{"formula": "In2Al", "sg": "C2/m", "xc": "PET-OMAD-S (machine-learned potential)", "enthalpy of formation [eV/atom]": 0.12}
{"formula": "La2Pd2Ge", "sg": "Immm", "xc": "r2SCAN", "enthalpy of formation [eV/atom]": -0.92}